First-principles data

r2SCAN gives MnPb [P213] a D(E) averaged from about 0.2 eV below to about 0.2 eV above EF of 0.645 states/eV per atom, a spin polarisation in the vicinity of the Fermi level of -42.29 % and a maximum atom-resolved spin moment of 3.799 μB.
r2SCAN+SOC gives Ge5Si3C2 [Cm] a D(E) averaged from about 0.2 eV below to about 0.2 eV above EF of 0.059 states/eV per atom.